{"compound": "ScIn2AlO6", "space_group": "R3", "method": "DFT-PBEsol", "bulk modulus B_0 [GPa]": 185}
{"compound": "MgFe2O4", "space_group": "I41/amd", "system": "under uniaxial strain of -2.4% in the [100] direction", "method": "DFT-PBEsol", "cell parameter along the c axis [Å]": 8.718, "density [g/cm^3]": 4.475, "average distance from each atom to its closest neighbor [Å]": 1.982, "smallest first-neighbour distance of oxygen [Å]": 1.973, "maximum distance from O to its first-shell neighbors [Å]": 2.067, "average Poisson strain [%]": 0.699, "experimental value": "unstrained MgFe2O4 (Fd-3m): density 4.506 g/cm³"}